Calculations on Si_Hf in baddeleyite-type hafnium oxide (net spin 1 μB at charge +1 and 0 μB at charge 0) with DD-r2SCAN (remark: from an extrapolated curve; such values missed their lab check) yield an energy released on relaxing charge state +1 from the equilibrium geometry of charge state 0 to its own of 1.26 eV and a dimensionless Huang–Rhys coupling constant S for the defect relaxing in charge state +1 from its charge 0 geometry of 39. With HISS, we obtain for Sn on Ga's site next to a vacancy of O in InGaZnO4 in P2/m (with its cations ordered, on the O site with 2 Ga + 2 Zn neighbours at a mean 1.99 Å, net spin 1 μB at charge +2 and 0 μB at charge +1) (remark: one charge is never the lowest (negative U); the pair isn't bound at some charges; such values missed their lab check) an energy released on relaxing charge state +2 from the equilibrium geometry of charge state +1 to its own of 1.15 eV, a dimensionless Huang–Rhys coupling constant S for the defect relaxing in charge state +2 from its charge +1 geometry of 46, a ħω_eff, charge state q = +2, along the +2/+1 configuration coordinate of 21 meV, an energy released on relaxing charge state +1 from the equilibrium geometry of charge state +2 to its own of 1.21 eV, a dimensionless Huang–Rhys coupling constant S for the defect relaxing in charge state +1 from its charge +2 geometry of 45 and a ħω_eff, charge state q = +1, along the +2/+1 configuration coordinate of 23 meV. With HSE06, we obtain for Pt_Si in beta-silicon nitride (net spin 1 μB at charge -1 and 0 μB at charge -2) (remark: the spin is unsure; such values missed their lab check) an energy released on relaxing charge state -1 from the equilibrium geometry of charge state -2 to its own of 0.92 eV, a dimensionless Huang–Rhys coupling constant S for the defect relaxing in charge state -1 from its charge -2 geometry of 31, a ħω_eff, charge state q = -1, along the -1/-2 configuration coordinate of 24 meV, an energy released on relaxing charge state -2 from the equilibrium geometry of charge state -1 to its own of 0.80 eV, a dimensionless Huang–Rhys coupling constant S for the defect relaxing in charge state -2 from its charge -1 geometry of 29 and a ħω_eff, charge state q = -2, along the -1/-2 configuration coordinate of 22 meV. With HISS, we obtain for C on Si's site next to Zn on Si's site in diamond cubic Si in Fd-3m (net spin 2 μB at charge 0 and 1 μB at charge -1) (remark: the spin is unsure; such values missed their lab check) an energy released on relaxing charge state 0 from the equilibrium geometry of charge state -1 to its own of 0.19 eV, a dimensionless Huang–Rhys coupling constant S for the defect relaxing in charge state 0 from its charge -1 geometry of 7.9, a ħω_eff, charge state q = 0, along the 0/-1 configuration coordinate of 24 meV, an energy released on relaxing charge state -1 from the equilibrium geometry of charge state 0 to its own of 0.21 eV, a dimensionless Huang–Rhys coupling constant S for the defect relaxing in charge state -1 from its charge 0 geometry of 7.8 and a ħω_eff, charge state q = -1, along the 0/-1 configuration coordinate of 27 meV.